* Sn5P12S5 (Pm), (001) surface: r2SCAN+rVV10 surface formation energy 0.20 J/m^2
* CsScP2Se6 (P213): r2SCAN+rVV10 magnetic moment 0.00 Bohr magnetons per atom
* Al2GeTe (I-42d): DFT-r2SCAN enthalpy of formation -0.27 eV atom⁻¹
* HgCdAs2P2 (C2221): r2SCAN+rVV10 enthalpy of formation -0.05 eV atom⁻¹